## Ag$_2$F$_9$Rb$_3$ in P-3m1, no. 164
HSE results
magnitude of the largest Ag magnetic moment within atomic spheres: 0.89 μB
magnitude of the largest F magnetic moment within atomic spheres: 0.25 μB

## Ga$_2$Ti$_8$W in C2/m, no. 12
r²SCAN results
⟨V$_{Bader}$⟩(Ti): 13.7 Å^3
⟨V$_{Bader}$⟩(W): 27.4 Å^3
⟨V$_{Bader}$⟩(Ga): 22.4 Å^3